Simulation summary

InPt$_{4}$La$_{2}$Si$_{3}$ (space group P-4m2), +1% (001) biaxial strain / PBEsol / atomic volume: 19 Å3/atom
MgPbSn<sub>2</sub>Te<sub>4</sub> (space group Imma), ordered Imma structure with 46% unlike-atom pairs / PBEsol / atomic volume: 31 Å3/atom
AlHfGe (space group Cmcm), -0.75% (001) biaxial strain / SOGGA / atomic volume: 17 Å3/atom
Al$_{4}$B$_{2}$As$_{5}$Sb (space group P3m1) / SevenNet-0 (machine-learned potential) / atomic volume: 21 Å3/atom